DFT results

Q: What does PBE+D3(BJ) give for hexagonal NiNbS4 in P-6m2 (biaxially strained by +2.4% in the (0001) plane)?
A: The (0001) out-of-plane strain is -0.406 %.

Task: estimate the PBEsol result for orthorhombic AuBiS2 in Amm2.
Answer: volume 21.3 Å³ per atom

Q: What does PBEsol give for tetragonal PbSi3 in P-4m2 (in the GeSi3 lattice)?
A: The density of states within about 0.2 eV of the Fermi energy is 0.081 states/eV per atom.

Q: What does r2SCAN give for Ti3WIrCu5 in Amm2 (at 8 GPa)?
A: The lattice parameter a is 4.334 Å, the unit cell dimension b is 4.316 Å, the lattice parameter c is 14.10 Å, the density is 10.54 g/cm^3, the average nearest-neighbor distance ⟨d_NN⟩ is 2.541 Å and the minimum first-shell distance around Cu is 2.466 Å.